Calculated properties

ZrNbTe4 in C2/m
functional: r2SCAN+rVV10
net magnetic moment: 0.0 μB/atom

Ba2Ru in P-3m1
functional: PBE
net magnetic moment: 0.0 μB/atom

Rh3CdB in Pm-3m
functional: PBE
net magnetic moment: 0.0 μB/atom

Nd3CuAl5 in Pmma
functional: r²SCAN
remark: 4f moments left out
net magnetic moment: 0.0 μB/atom

AuOF in P212121
functional: r2SCAN+D4
net magnetic moment: 0.0 μB/atom

CsPt2Au in C2/m
functional: r²SCAN
net magnetic moment: 0.0 μB/atom

hexagonal InGaO3
functional: r²SCAN
net magnetic moment: 0.0 μB/atom

Ba3Mo4Ir2P6 in I4/mmm
functional: PBE
net magnetic moment: 0.0 μB/atom